Simulation summary

1. Ge6SiC [P3m1], -3.6% biaxial strain in the (0001) plane, other dimensions held: N12 calculated band-gap energy 0.00 eV